Computed values

Ta2Nb2C3As2 (R-3m) by r2SCAN meta-GGA -> net moment 0.0 μB/atom
Ba2YInO3 (P4/nmm) by r2SCAN meta-GGA -> density 5.43 g/cm³, energy above competing phases 109 meV/atom, cohesive energy 5.34 eV/atom, states at Fermi level 0.21 per eV per atom
Lu2Hf2N (P-3m1) by r2SCAN meta-GGA -> density 11.84 g/cm³, energy above competing phases 135 meV/atom, cohesive energy 5.94 eV/atom, states at Fermi level 0.63 per eV per atom
MoC (P2_13) by r2SCAN meta-GGA -> bulk modulus 273 GPa
Zn2SbN3 (Cc) by r²SCAN+rVV10 -> density 6.38 g/cm³, energy above competing phases 38 meV/atom, cohesive energy 3.44 eV/atom
Mg2RhTe3 (P6_3/mmc), neutral Mg vacancy defect, Mg-rich by r2SCAN meta-GGA -> defect formation energy 0.6 eV
YAg4Sn3Te8 (R-3m) by r2SCAN meta-GGA -> volume 28 Å³/atom
GdSc23SbTe11S24 (Pm) by r²SCAN+rVV10 (remark: the magnetic order is undecided) -> net moment 0.1 μB/atom